Simulation summary

Formula; Case; Functional; Remark; Result
β-ZrF4(-111); ligand transfer F* + Sn(acac)2 → acac* + SnF(acac), which hands acac to a top Zr atom (originally bonded to 6 F), 1.80 nm² cell; rev-vdW-DF2//r2SCAN+rVV10; not checked against measurements; "reaction energy ΔE = E(separated products) − E(separated reactants) -0.51 eV; energy of the adsorbed product state with respect to the separated reactants -1.63 eV; energy to desorb the gaseous product 1.12 eV"
F loss from SiCl3F* to give SiCl3* and F* on Si-terminated C49-TiSi2(021) (a axis shortest, b axis longest); -; r2SCAN+rVV10//rev-vdW-DF2; not checked against measurements; reaction energy with each species adsorbed separately -0.64 eV
fluorinated silica glass (SiOF) at 7 at.% F (simulated as Si36F8O68); reaction Si-F + NH3 → Si-NH2 + HF of one molecule with one Si-F bond, for one representative 1.58 Å bond, attacked Si with Si–F 1.58 Å and Si–O 1.61, 1.61 and 1.61 Å, leaving F bonded to 1 Si; PBE0-D3(BJ) on r2SCAN+rVV10 geometries; "the same calculation in r2SCAN+rVV10 missed its lab check on reaction energies; the glass is a bond-switching model"; reaction energy E_rxn (w.r.t. the isolated molecule and bare glass, by-product outgassed, negative if downhill) 0.66 eV
bare Mo(110); "reaction MoO2Cl2 → MoO2Cl* + Cl* at a full inhibitor layer of trimethoxy(phenyl)silane (bound by SiPh(OMe)3 → SiC9H13O3* + ½ H2; 1.3 per nm²), 1.54 nm² cell"; r2SCAN+rVV10; not checked against measurements; reaction energy from the separated reactants to the adsorbed products -5.27 eV
bare Ru(0001); "reaction HfCl4 → HfCl3* + Cl* at a full inhibitor layer of butanethiol (bound by BuSH → C4H9S* + ½ H2; 5.7 per nm²), 1.57 nm² cell"; rev-vdW-DF2//r2SCAN+rVV10; "not checked against measurements; the inhibitors move aside, over an unknown barrier"; reaction energy from the separated reactants to the adsorbed products 1.17 eV
the reaction TaNI* + H* → TaN* + HI* on N-terminated ε-TaN(10-11); -; optB88-vdW//rev-vdW-DF2; this method puts whole depositions too far uphill; reaction energy with each species adsorbed separately 2.41 eV
SiClN(CH3)2(a) → SiN(CH3)2(a) + Cl(a) on the Si-terminated (110) face of Mo5Si3; -; optB88-vdW//rev-vdW-DF2; not checked against measurements; reaction energy with each species adsorbed separately -0.51 eV
β-Si3N4(0001) surface with OH and NH densities of 6.0 and 6.0 nm⁻², respectively; "reaction O-H* + Hf(NMe2)4 → O-Hf(NMe2)3* + HNMe2 (Hf(NMe2)4 = tetrakis(dimethylamido)hafnium) at a full inhibitor layer of bis(dimethylamino)dimethylsilane (bound by SiMe2(NMe2)2 + H* → SiC4H12N* + C2H7N; 2.0 per nm²), 1.50 nm² of surface per supercell"; rev-vdW-DF2//r2SCAN+rVV10; "not checked against measurements; the separated products may be too high; the slab has a lower form"; net reaction energy with reactants and products at infinite separation 1.13 eV
reaction IrCp(CO)* → Ir(Cp)* + CO* on Al/Ir-terminated IrAl(110); -; rev-vdW-DF2; this method puts whole depositions too far uphill; reaction energy with each species adsorbed separately -0.34 eV
amorphous SiO2 with 4.1×10¹⁴ OH/cm²; "reaction Ru(dmbd)(CO)3 → Ru(dmbd)(CO)2* + CO (Ru(dmbd)(CO)3 = tricarbonyl(2,3-dimethylbutadiene)ruthenium) at a full inhibitor layer of trimethoxy(propyl)silane (bound by Si(nPr)(OMe)3 + H* → SiC5H13O2* + CH4O; 2.8 per nm²), less one molecule per cell,, 1.45 nm² of surface per supercell"; ωB97M-V//r2SCAN+rVV10; "not checked against measurements; a spectator ligand has slipped on or left its metal; one patch of a glass that a learned potential made; the separated products may be too high; the slab has a lower form"; net reaction energy with reactants and products at infinite separation 1.72 eV
the reaction CH3CO* + O* → CH2CO* + OH* on Ir(111); -; r2SCAN+rVV10//rev-vdW-DF2; not checked against measurements; reaction energy with each species adsorbed separately 0.41 eV
detachment of the CCHCHCHCH ring from Rh(cyclo[CCHCHCHCH])(C2H4)2* on Rh(211), with the ring and Rh(C2H4)2 both remaining adsorbed; -; optB88-vdW//rev-vdW-DF2; "this method puts whole depositions too far uphill; a pose with a barely broken bond is lower"; reaction energy with each species adsorbed separately -0.10 eV